Calculated properties

## KIrSe2 [R3m]
TM results
formation energy: -0.6 eV atom⁻¹

## Pb3CdS4 [Pmmm]
DFT (r2SCAN) results
formation energy: -0.7 eV atom⁻¹

## CaB2HfO6 [R-3c]
SevenNet-l3i5 (machine-learned potential) results
formation energy: -3.0 eV atom⁻¹

## RbVBr3 [P63/mmc]
WC results
remark: not the ground state; doubtful: it includes the strain energy of another functional's geometry
formation energy: -1.3 eV atom⁻¹

## LaMgZn2Al2 [P-3m1]
GAM results
remark: doubtful: it relaxed to a cell whose proportions differ from the given one's by over 8%
formation energy: 0.0 eV atom⁻¹

## NiAs-type AlAs [P63/mmc]
DFT-PBEsol results
formation energy: -0.3 eV atom⁻¹
observed: AlAs (F-43m): formation enthalpy -27.8 kcal/mol (298 K)

## ZrNbMoN3 [P-3m1]
hybrid DFT (HSE06) results
remark: doubtful: it includes the strain energy of another functional's geometry
formation energy: -1.0 eV atom⁻¹

## Ti3MgC [Pm-3m]
LAK results
formation energy: -0.4 eV atom⁻¹

## Y2AlAg [Fm-3m]
DFT (r2SCAN) results
formation energy: -0.4 eV atom⁻¹

## SrAl2B2O7 [R32]
DFT (r2SCAN) results
formation energy: -3.1 eV atom⁻¹

## BaCaNi2Si2 [P4mm]
MACE-MPA-0 (machine-learned potential) results
formation energy: -0.5 eV atom⁻¹

## CsCuTe [P-6m2]
DFT (LDA) results
formation energy: -0.6 eV atom⁻¹

## MgCd3SeTe3 [R3m]
PET-OMat-S (machine-learned potential) results
formation energy: -0.6 eV atom⁻¹

## HfSi2C3 [Imm2]
RPA@r2SCAN results
formation energy: -0.1 eV atom⁻¹

## P2Te3 [C2/m]
DFT (LDA) results
remark: doubtful: it includes the strain energy of another functional's geometry
formation energy: 0.1 eV atom⁻¹

## PbCO2Cl [C2/m]
DFT (r2SCAN) results
formation energy: -1.4 eV atom⁻¹